DFT results

With GGA-PBEsol, we obtain for Nb₃P₄Ta (C2) a lattice parameter a of 4.692 Å, a cell length b of 11.28 Å and a unit cell dimension c of 4.692 Å.

With GGA-PBEsol, we obtain for a N substitutional on O (site 4 of 5) in GeIn₂O₇Si (Cm) (1 of 21 replaced) a lattice parameter a of 6.601 Å, a cell length b of 8.813 Å, a unit cell dimension c of 4.871 Å, a mean dopant–nearest-neighbour distance of 1.805 Å and a lattice volume change on a per-atom basis of 0.973 %.

With GGA-PBEsol, we obtain for CoFePt (P3m1) a lattice parameter a of 2.650 Å, a unit cell dimension c of 6.206 Å, a calculated density of 13.63 g/cm^3, a ⟨dNN⟩ of 2.491 Å and a shortest interatomic distance of 2.412 Å.

Calculations on Be₂₄HfMn (C2/m) with GGA-PBE yield a lattice parameter a of 8.424 Å, a cell length b of 7.322 Å, a unit cell dimension c of 8.363 Å and a lattice parameter β (conventional cell) of 119.6 degrees.

With GGA-PBEsol, we obtain for Ga substituting for Ni (site 3 of 3) in Ni3TeO6 (R3) (1 in 12) a lattice parameter a of 5.087 Å, a unit cell dimension c of 13.77 Å, a ⟨d⟩ from the doped site to its 6 NNs of 2.022 Å and a lattice volume change on a per-atom basis of 0.902 %.

With r²SCAN, we obtain for an I substitutional on Te (site 2 of 6) in CdTe₆Zn₅ (P1) (1 of 12 replaced) a lattice parameter a of 4.401 Å, a cell length b of 7.681 Å, a unit cell dimension c of 11.65 Å, a ⟨d⟩ from the doped site to its 4 NNs of 2.893 Å and a lattice volume change on a per-atom basis of 2.408 %.

Calculations on a Cl substitutional on Se (site 1 of 3) in Se₃TeZn₄ (P3m1) (16.7% Cl-doped) with r²SCAN yield a lattice parameter a of 4.094 Å, a unit cell dimension c of 13.72 Å, a ⟨d⟩ from the doped site to its 4 NNs of 2.670 Å and a lattice volume change on a per-atom basis of 2.929 %.

Calculations on cubic perovskite PTO with GGA-PBE yield a lattice parameter a of 3.969 Å, a calculated density of 8.051 g/cm^3, a ⟨dNN⟩ of 2.149 Å and a mean Pb–neighbor distance (12 nearest neighbors) of 2.806 Å. Experimentally, PbTiO3 (Pm-3m) has a = 3.96 Å (cubic perovskite). Experimentally, PbTiO3 (macedonite, tetragonal, P4mm) has a density of 7.82 g/cm³ (natural mineral).

Calculations on Co substituting for Ga in InGaN2 (P-4m2) (under -2% of biaxial strain in the (001) plane, 1 in 8) with GGA-PBE yield a lattice parameter a of 3.312 Å, a unit cell dimension c of 4.935 Å, a ⟨d⟩ from the doped site to its 4 NNs of 1.962 Å and a lattice volume change on a per-atom basis of -0.153 %.

With PBE+D3(BJ), we obtain for S₇SeSn₄ (P3m1) a lattice parameter a of 3.688 Å and a unit cell dimension c of 23.30 Å.

With GGA-PBE, we obtain for Cu substituting for Zn in ZnSiN2 (P3m1) (1 in 9) a lattice parameter a of 3.058 Å, a unit cell dimension c of 5.291 Å, a ⟨d⟩ from the doped site to its 4 NNs of 2.000 Å and a lattice volume change on a per-atom basis of -0.583 %.

Calculations on GeN₄Si₂ (Cc) with GGA-PBE yield a lattice parameter a of 6.601 Å, a cell length b of 9.420 Å and a unit cell dimension c of 5.740 Å.